Task: estimate the RPBE on rescaled rev-vdW-DF2 geometries result for a single Sc_N substitutional defect in the first atomic layer of TiN(100) (Sc shifts off the site during geometry optimization) (remark: the same calculation in rev-vdW-DF2 missed its lab check on pure metals; magnetic, but relaxed without spin; metastable, as the impurity lies lower away from the site).
Answer: defect formation energy of substitutional Sc at N site, referenced to elemental solid Sc and gaseous NH$_3$ minus 3/2 H$_2$ 3.57 eV and seg. energy (ref. like site at depth 4.3 Å, negative favors this site) -5.72 eV

Q: What does r2SCAN+rVV10 on rescaled rev-vdW-DF2 geometries give for Pd in place of one Co atom in the top plane of the ferromagnetic Co(0001) surface (remark: the same calculation in rev-vdW-DF2 missed its lab check on pure metals)?
A: The Pd-for-Co substitutional energy E$_{subst}$ (reference states: pure solid Pd, pure ferromagnetic solid Co) is -0.30 eV and the seg. energy (ref. like site at depth 4.0 Å, negative favors this site) is -0.66 eV.

Q: What does RPBE on rescaled rev-vdW-DF2 geometries give for I in place of one Ru atom 0.3 Å below the Ru(10-11) surface (I relaxes off the site) (remark: the same calculation in rev-vdW-DF2 missed its lab check on pure metals)?
A: The energy to replace one ruthenium atom with iodine, referred to gaseous HI less half a molecule of H$_2$ and to solid ruthenium is -0.67 eV and the seg. energy (ref. like site at depth 4.4 Å, negative favors this site) is -4.77 eV.

Task: estimate the r2SCAN+rVV10 on rescaled rev-vdW-DF2 geometries result for the N-terminated ε-TaN(10$\bar{1}$1) surface with one N atom 4.8 Å below it replaced by Cu (remark: the same calculation in rev-vdW-DF2 missed its lab check on pure metals).
Answer: defect formation energy of substitutional Cu at N site, referenced to elemental solid Cu and gaseous NH$_3$ minus 3/2 H$_2$ 6.99 eV

Q: What does RPBE on rescaled rev-vdW-DF2 geometries give for Sc in place of one Mo atom in the top plane of the stepped Mo(321) surface (remark: the same calculation in rev-vdW-DF2 missed its lab check on pure metals)?
A: The substitution energy of Sc for Mo relative to bulk Sc and bulk Mo is -1.13 eV and the seg. energy (ref. like site at depth 4.0 Å, negative favors this site) is -1.11 eV.

Task: estimate the RPBE on rescaled rev-vdW-DF2 geometries result for Ir in place of one Al atom in the top plane of the Al/Rh-terminated RhAl(110) surface (remark: the same calculation in rev-vdW-DF2 missed its lab check on pure metals).
Answer: substitution energy of Ir for Al relative to bulk Ir and bulk Al 2.76 eV and seg. energy (ref. like site at depth 4.3 Å, negative favors this site) -0.75 eV

Task: estimate the BEEF-vdW on rescaled rev-vdW-DF2 geometries result for Sb in place of one Ti atom 5.1 Å below the Si/Ti-terminated TiSi(210) surface (axes b < c < a) (remark: the same calculation in rev-vdW-DF2 missed its lab check on pure metals).
Answer: energy change on replacing one titanium atom with antimony drawn from gaseous SbH$_3$ less 3/2 H$_2$, the removed atom going to solid titanium 3.67 eV

Task: estimate the RPBE on rescaled rev-vdW-DF2 geometries result for Nb_Pt in the outermost atomic layer of Pt(111) (remark: the same calculation in rev-vdW-DF2 missed its lab check on pure metals).
Answer: substitution energy of Nb for Pt relative to bulk Nb and bulk Pt -2.32 eV and seg. energy (ref. like site at depth 4.6 Å, negative favors this site) 1.02 eV

Q: What does r2SCAN+rVV10 on rescaled rev-vdW-DF2 geometries give for Sn-doped ferromagnetic Ni(100) (one Ni site substituted, 5.2 Å below the surface) (remark: the same calculation in rev-vdW-DF2 missed its lab check on pure metals)?
A: The substitution energy E$_{sub}$, Sn on Ni site, μ_Sn = μ(α-Sn), μ_Ni = μ(ferromagnetic bulk Ni) is 0.09 eV.

Q: What does RPBE on rescaled rev-vdW-DF2 geometries give for Pd in place of one Nb atom 3.3 Å below the Si-terminated NbSi2(10-12) surface (remark: the same calculation in rev-vdW-DF2 missed its lab check on pure metals)?
A: The substitution energy of Pd for Nb relative to bulk Pd and bulk Nb is 1.35 eV and the seg. energy (ref. like site at depth 4.1 Å, negative favors this site) is -0.37 eV.

Task: estimate the RPBE on r2SCAN geometries result for substitutional niobium on an tungsten site in a-WSi$_2$ (mean value over the sites sampled) (remark: not checked against measurements; a learned potential made the glass).
Answer: formation energy of the substitutional atom, bulk Nb and W references -0.59 eV

Q: What does RPBE on r2SCAN geometries give for substitutional sodium on an tungsten site in a-WSi$_2$ (mean value over the sites sampled) (remark: not checked against measurements; a learned potential made the glass; the glass settled further at some sites)?
A: The formation energy of the substitutional atom, bulk Na and W references is 2.08 eV.

Task: estimate the PBEsol on r2SCAN geometries result for Si on Zr's site in amorphous Zr41Si11N48 (mean over sites) (remark: not checked against measurements; a learned potential made the glass).
Answer: formation energy of the substitutional atom, bulk Si and Zr references 2.23 eV

Task: estimate the BEEF-vdW on rescaled rev-vdW-DF2 geometries result for the S_Si defect 5.4 Å beneath the Sc-terminated (010) surface of ScSi (c shortest, b longest axis (c < a < b)) (remark: the same calculation in rev-vdW-DF2 missed its lab check on pure metals; run without spin, though it may be magnetic).
Answer: substitution energy of S for Si (S referenced to gas-phase H$_2$S minus H$_2$, Si to solid Si) -0.36 eV

Task: estimate the RPBE on rescaled rev-vdW-DF2 geometries result for one molybdenum atom incorporated substitutionally on the silicon sublattice of TiSi$_2$ (C54 phase) 2.8 Å below the Si/Ti-terminated (131) surface (lattice constants ordered a < b < c) (remark: the same calculation in rev-vdW-DF2 missed its lab check on pure metals).
Answer: substitution energy of Mo for Si relative to bulk Mo and bulk Si 1.20 eV and seg. energy (ref. like site at depth 4.6 Å, negative favors this site) -0.44 eV

Task: estimate the rev-vdW-DF2 result for Ir in place of one Rh atom in the top plane of the stepped Rh(211) surface (remark: this method missed its lab check on pure metals).
Answer: substitution energy of Ir for Rh relative to bulk Ir and bulk Rh 0.27 eV and seg. energy (ref. like site at depth 4.5 Å, negative favors this site) 0.35 eV